First-principles data

| Compound | Space group | Functional | Result |
|---|---|---|---|
| SrMo<sub>2</sub>P<sub>3</sub>O<sub>12</sub> | P-1 | r2SCAN+U | calculated a<sub>V</sub> (lowest direct gap) -1.92 eV; logarithmic volume derivative of the magnetic moment 0.00; bulk modulus B 51.3 GPa |
| Ni<sub>2</sub>Te<sub>3</sub>O<sub>8</sub> | C2/c | r2SCAN+U | calculated a<sub>V</sub> (lowest direct gap) 1.60 eV; logarithmic volume derivative of the magnetic moment 0.03; bulk modulus B 57.1 GPa |
| Au<sub>3</sub>K<sub>3</sub>Sb<sub>2</sub> | R-3m | r2SCAN+rVV10 | calculated a<sub>V</sub> (lowest direct gap) 4.67 eV; bulk modulus B 25.1 GPa |
| C5H4CuN3O | Pnma | r2SCAN+rVV10 | calculated a<sub>V</sub> (lowest direct gap) -0.58 eV; bulk modulus B 20.3 GPa |
| SnCaSr<sub>2</sub>Se<sub>4</sub> | P2/m | r2SCAN+rVV10 | calculated a<sub>V</sub> (lowest direct gap) 0.53 eV; bulk modulus B 50.3 GPa |
| MoBi<sub>2</sub>O<sub>6</sub> | Pca2<sub>1</sub> | r²SCAN | calculated a<sub>V</sub> (lowest direct gap) 2.72 eV; bulk modulus B 45.8 GPa |
| Bi<sub>4</sub>Te<sub>3</sub>S<sub>3</sub> | R3m | r2SCAN+rVV10 | calculated a<sub>V</sub> (lowest direct gap) 2.82 eV; bulk modulus B 29.7 GPa |
| BaMg<sub>2</sub>B<sub>2</sub>O<sub>6</sub> | P-1 | r²SCAN | calculated a<sub>V</sub> (lowest direct gap) -5.44 eV; bulk modulus B 56.9 GPa |
| Ge(SO4)2 | C2/c | r2SCAN+rVV10 | calculated a<sub>V</sub> (lowest direct gap) 0.83 eV; bulk modulus B 12.3 GPa |
| C<sub>16</sub>H<sub>15</sub>NO<sub>2</sub> | P-1 | r2SCAN+rVV10 | calculated a<sub>V</sub> (lowest direct gap) 1.94 eV; bulk modulus B 10.0 GPa |
| BaTiN2 | #129 | r²SCAN | calculated a<sub>V</sub> (lowest direct gap) 0.94 eV; bulk modulus B 105 GPa |
| CoAs<sub>2</sub>O<sub>4</sub> | P4<sub>2</sub>/m | r2SCAN+U | calculated a<sub>V</sub> (lowest direct gap) 2.93 eV; logarithmic volume derivative of the magnetic moment 0.01; bulk modulus B 65.1 GPa |
| Ta<sub>2</sub>NiBa<sub>3</sub>O<sub>9</sub> | P-3m1 | r2SCAN+U | calculated a<sub>V</sub> (lowest direct gap) -1.94 eV; logarithmic volume derivative of the magnetic moment -0.06; bulk modulus B 154 GPa |
| VZrO<sub>4</sub> | C2/m | r2SCAN+U | calculated a<sub>V</sub> (lowest direct gap) 1.89 eV; logarithmic volume derivative of the magnetic moment 0.44; bulk modulus B 137 GPa |
| PtS<sub>2</sub> | P6<sub>3</sub>mc | r2SCAN+rVV10 | calculated a<sub>V</sub> (lowest direct gap) 2.47 eV; bulk modulus B 32.1 GPa |
| SnHgK<sub>2</sub>Se<sub>4</sub> | I-42m | r2SCAN+rVV10 | calculated a<sub>V</sub> (lowest direct gap) -1.14 eV; bulk modulus B 25.5 GPa |
| VIn<sub>2</sub>O<sub>5</sub> | Pna2<sub>1</sub> | r2SCAN+U | calculated a<sub>V</sub> (lowest direct gap) 0.61 eV; logarithmic volume derivative of the magnetic moment 0.30; bulk modulus B 182 GPa |
| AgSbSe2 | C2/c | r²SCAN | calculated a<sub>V</sub> (lowest direct gap) 7.42 eV; bulk modulus B 35.4 GPa |
| CoLa<sub>2</sub>CaO<sub>6</sub> | P2<sub>1</sub>/c | r2SCAN+U | calculated a<sub>V</sub> (lowest direct gap) 1.95 eV; logarithmic volume derivative of the magnetic moment 1.74; bulk modulus B 144 GPa |
| GeB<sub>2</sub>F<sub>8</sub> | C2/m | r2SCAN+rVV10 | calculated a<sub>V</sub> (lowest direct gap) -2.80 eV; bulk modulus B 31.7 GPa |
| SrCuCrS3 | P21/m | r²SCAN | calculated a<sub>V</sub> (lowest direct gap) -1.01 eV; logarithmic volume derivative of the magnetic moment 0.30; bulk modulus B 64.3 GPa |
| C<sub>8</sub>H<sub>4</sub>O<sub>8</sub>Pb<sub>2</sub> | P-1 | r2SCAN+rVV10 | calculated a<sub>V</sub> (lowest direct gap) 1.06 eV; bulk modulus B 34.9 GPa |
| ZnCaBaS<sub>3</sub> | Cmcm | r²SCAN | calculated a<sub>V</sub> (lowest direct gap) 0.88 eV; bulk modulus B 40.7 GPa |
| AgLaOTe | P4/nmm | r²SCAN | calculated a<sub>V</sub> (lowest direct gap) -3.51 eV; bulk modulus B 65.5 GPa |